Computed values

| crystal | space group | case | theory | result |
|---|---|---|---|---|
| BaCu | P6₃/mmc, #194 | wavelength: 633, thickness: 10 | r²SCAN+rVV10 | yellowness b* 16; chroma C* 16; share of sunlight that a flat surface absorbs 41 %; transmittance of daylight through a film 10 nm thick 50 %; width of the hyperbolic range of photon energy 0.00 eV; contrast of the reflectance between polarisations at 633 nm 12 points |
| NiInSb | F-43m | wavelength: 633, thickness: 10 | DFT-r2SCAN | yellowness b* 7; chroma C* 10; share of sunlight that a flat surface absorbs 44 %; transmittance of daylight through a film 10 nm thick 12 %; width of the hyperbolic range of photon energy 0.00 eV; contrast of the reflectance between polarisations at 633 nm 0 points |
| Ag₃ZnIn | P2₁3, #198 | wavelength: 633, thickness: 10 | DFT-PBEsol | yellowness b* 0.0; chroma C* 0.0; share of sunlight that a flat surface absorbs 25 %; transmittance of daylight through a film 10 nm thick 16 %; width of the hyperbolic range of photon energy 0.00 eV; contrast of the reflectance between polarisations at 633 nm 0 points |
| ThOs₂Si₂ | I4/mmm, #139 | wavelength: 800, thickness: 10 | DFT-r2SCAN | yellowness b* -1; chroma C* 3; share of sunlight that a flat surface absorbs 52 %; transmittance of daylight through a film 10 nm thick 34 %; width of the hyperbolic range of photon energy 0.00 eV; contrast of the reflectance between polarisations at 800 nm 29 points |
| InTa3N4 | Pm-3m | wavelength: 633, thickness: 10 | DFT-PBEsol | yellowness b* 18; chroma C* 18; share of sunlight that a flat surface absorbs 17 %; transmittance of daylight through a film 10 nm thick 48 %; width of the hyperbolic range of photon energy 0.00 eV; contrast of the reflectance between polarisations at 633 nm 0 points |
| Sr2NiSi | R3m | wavelength: 555, thickness: 200 | DFT-PBEsol | yellowness b* 7; chroma C* 7; share of sunlight that a flat surface absorbs 42 %; transmittance of daylight through a film 200 nm thick 0.00 %; width of the hyperbolic range of photon energy 0.00 eV; contrast of the reflectance between polarisations at 555 nm 34 points |
| TaGa3 | I4/mmm | wavelength: 2880, thickness: 10 | DFT-r2SCAN | yellowness b* -5; chroma C* 6; share of sunlight that a flat surface absorbs 48 %; transmittance of daylight through a film 10 nm thick 16 %; width of the hyperbolic range of photon energy 0.00 eV; contrast of the reflectance between polarisations at 2880 nm 14 points |
| ThRhSn | P-62m | wavelength: 633, thickness: 10 | DFT-r2SCAN | yellowness b* 0.0; chroma C* 3; share of sunlight that a flat surface absorbs 48 %; transmittance of daylight through a film 10 nm thick 22 %; width of the hyperbolic range of photon energy 0.00 eV; contrast of the reflectance between polarisations at 633 nm 6 points |
| CaSc3AsSe3 | Pm-3m | wavelength: 555, thickness: 200 | DFT-PBEsol | yellowness b* -9; chroma C* 9; share of sunlight that a flat surface absorbs 59 %; transmittance of daylight through a film 200 nm thick 1 %; width of the hyperbolic range of photon energy 0.00 eV; contrast of the reflectance between polarisations at 555 nm 0 points |